DFT results

Compound	System	Theory	Remark	Reaction energy (from the separated reactants to the product) [eV]	Reaction energy (from the separated reactants to the product, at the best site found) [eV]
bare Ru(0001) facet	reaction CoCp(CO)2 → Co(C5H5)(CO)* + CO* (dissociative adsorption), 1.01 nm² slab cell	r²SCAN+rVV10	not checked against measurements	-4.11	-4.25